formula; system; theory; remark; net Cu growth per cycle (100 °C) [atoms/nm²]; net Cu growth per cycle (200 °C) [atoms/nm²]; net Cu growth per cycle (300 °C) [atoms/nm²]; net Cu growth per cycle (400 °C) [atoms/nm²]
AB-type Cu-on-Cu(111) thermal ALD (A = Cu(acac)2, B = HCOOH); doses: 10 Pa for 2 s then 100 Pa for 10 s, with 5 s purges, acac: acetylacetonate; a mean-field microkinetic model on rev-vdW-DF2 (worse than guessing on published processes); "this model missed its lab check; the precursor already loosens a ligand as it lands; the model has no sink for the precursor's carbon, so any that stays limits growth; self-limited growth"; 1.5; 1.9; 5.6; 8.2